DFT results

[r2SCAN ΔSCF on r2SCAN+rVV10 geometries] clean rutile TiO2(110) surface, surface Ti atom (bonded to 5 O, and to N of the adsorbate; 1.2 Å below the adsorbate-free surface's top heavy atom; one of 2 alike) beside the adsorbed product of the step N2H4 → NHNH2* + H* (N2H4 dissociates at a bond to H), coverage 0.87 per nm² (remark: the product may have lower forms; less sure for a transition metal in a compound): Ti 2p3/2 binding energy shift relative to the substrate peak = -0.13 eV, initial-state term of ΔE_B(Ti 2p3/2) relative to the substrate line = -0.15 eV, Ti 2p3/2 XPS shift due to final-state effects, measured from the substrate's own peak = 0.02 eV